α-cristobalite SiO2(101) with 4.9 single silanols per nm², band of the antisymmetric Si-O stretch of O bonded to two Si (one mode per cell) at the reacting site after the step O-H* + SiMe3(NC4H8) → O-SiMe2(NC4H8)* + CH4, 1.6 nm² cell by rev-vdW-DF2 (remark: such values missed their lab check in r2SCAN+rVV10; the product may have lower forms) → harmonic normal-mode frequency 1079 cm^-1